Computed values

Within DFT-LDA, Al2GaTe3 in C2/m is found to have a formation energy of -0.28 eV/atom.
MgCdSn8Te10 in P4/m was studied in DFT (PBEsol), where its formation energy equals -0.33 eV/atom.
Au8AgIn2 in Immm was studied in HSE06 hybrid DFT (remark: doubtful: it includes the strain energy of another functional's geometry), where its formation energy equals -0.10 eV/atom.
Within PET-OMat-S (machine-learned potential), Ti8Mo4Ni3Rh in Pm-3m is found to have a formation energy of -0.34 eV/atom.